DFT results

compound	symmetry	theory	result
YCuIn	P-62m	r²SCAN	elastic constant (C11) 144 GPa; elastic constant (C12) 41.6 GPa; elastic constant (C13) 67.3 GPa; elastic constant (C33) 109 GPa; elastic constant (C44) 67.8 GPa
La₂CuMnO₆	C2/m	r2SCAN+U	elastic constant (C11) 232 GPa; elastic constant (C12) 104 GPa; elastic constant (C13) 117 GPa; elastic constant (C22) 310 GPa; elastic constant (C23) 113 GPa; elastic constant (C33) 264 GPa